{"formula": "Sc4PtNi2Al", "sg": "R-3m", "case": "-1.5% biaxial strain parallel to (0001)", "xc": "HSE12s", "mean density of states in a window of roughly ±0.2 eV centred on E_F [states/eV per atom]": 0.493, "energy difference ΔE with respect to the unstrained lattice [meV atom⁻¹]": 4.740, "half-trace of the in-plane stress tensor (compression negative) [GPa]": -2.941}
{"formula": "Sr2ZrIrO6", "sg": "C2/m", "case": "at 6 GPa", "xc": "MS-B86bl", "mean density of states in a window of roughly ±0.2 eV centred on E_F [states/eV per atom]": 0.385, "spin polarization near the Fermi level [%]": -66.15, "maximum atom-resolved spin moment [μ_B]": 0.618}
{"formula": "MnP-type RuP", "xc": "LDA", "mean density of states in a window of roughly ±0.2 eV centred on E_F [states/eV per atom]": 0.567}
{"formula": "WVS4", "sg": "Cm", "xc": "r2SCAN+D3(BJ)", "mean density of states in a window of roughly ±0.2 eV centred on E_F [states/eV per atom]": 0.432}